Calculated properties

Formula	Space group	Theory	Result
BaMg3GeBiF	P-3m1	r²SCAN+rVV10	formation energy -1.3 eV/atom
RbLi2Bi3Te3S3	C2/m	r²SCAN+rVV10	net magnetic moment μ 0.0 μB/atom